## Ti2VSi3 (Amm2)
r²SCAN results
lattice constant a: 3.562 Å
lattice constant b: 3.742 Å
lattice constant c: 12.47 Å
density: 4.613 g/cm³
mean distance to the nearest neighbour: 2.588 Å
shortest distance between two atoms: 2.584 Å

## TaMoRu3Pt3 (P-6m2), Fe substituting for Ru, 1 in 9
MACE-MPA-0 (machine-learned potential) results
substitution energy: 0.27 eV

## barium strontium tungsten oxide (Ba₂SrWO₆) (C2/m, #12), (010) slab, slab thickness = 9.0 Å
r²SCAN results
surface energy: 1.04 J/m²

## barium silver arsenide (BaAg₄As₂) (P4₂/mnm, #136), (001) slab, slab thickness = 8.6 Å
PET-MAD-S 1.6 (machine-learned potential) results
surface energy: 0.71 J/m²

## scandium(III) selenide (P2₁/m, #11), (010) slab, slab thickness = 3.8 Å
PBEsol results
electron affinity: 4.20 eV

## V-Mo compound V₇Mo₂ (C2/m, #12), (100) slab, slab thickness = 9.0 Å
AM05 results
work function: 3.28 eV

## Zr2SSeTe2 (Pm)
LDA results
density of states within about 0.2 eV of the Fermi level: 0.209 states/eV per atom

## 2H-niobium disulfide, manganese incorporated on the niobium sublattice (MnNb), on 1 of 8 sublattice sites
r²SCAN results
largest spin moment on one atom: 2.619 μB

## InMgPd₈Pt₂Ge₂ (I4/mmm, #139)
r²SCAN results
volume: 16.0 Å³ per atom

## Ti₅CN₄ (I4/mmm, #139), neutral carbon vacancy defect (VC), 50 atoms/cell
HSE06 results
density of states within about 0.4 eV of the Fermi level: 0.318 states/eV per atom

## Ba-Au-Al compound BaAu₂Al₃ (C2/m, #12), (110) slab, slab thickness = 12.5 Å
MS0 results
remark: doubtful: it includes the strain energy of another functional's geometry
surface energy: 0.97 J/m²

## Mg5Zn3O8 (I4/mmm), Al substituting for Mg (site 2 of 2), 1 in 10
PET-OMat-S (machine-learned potential) results
substitution energy: 1.10 eV

## Li10N3Br (P-6m2), neutral Li vacancy (12-fold site), 28-atom cell
TASK results
net spin moment of the cell: 1 μB
largest spin moment on one atom: 0.376 μB

## GaIn₇P₆Sb₂ (Cm, #8), germanium incorporated on the indium sublattice (GeIn) (site 4 of 5), on 1 of 14 sublattice sites
LDA results
remark: doubtful: it includes the strain energy of another functional's geometry
substitution energy: 0.92 eV

## SrLa2Cu6, (10-10) film, about 13 Å thick ({11-20} on the underlying hexagonal axes)
HSE06 results
calculated band gap: 0.00 eV

## ordered Ba₀.₇₅Sr₀.₂₅ (P6̄m2, #187), (112̄0) slab, slab thickness = 4.3 Å
rev-vdW-DF2 results
density of states within about 0.2 eV of the Fermi level: 1.836 states/eV per atom